Simulation summary

With r²SCAN, we obtain for strontium indium arsenide (SrIn₄As₂) in C2/m, #12 a ⟨dNN⟩ (Sr site, 14-fold coordination) of 3.570 Å.